When RuIr₃O₈(013) surface [Immm, orthorhombic] is calculated with DFT-r2SCAN, the surface energy per unit area is 2.04 J/m². We ran DFT-r2SCAN on W15IrB16 [C2] and found that its calculated E_g is 0.00 eV.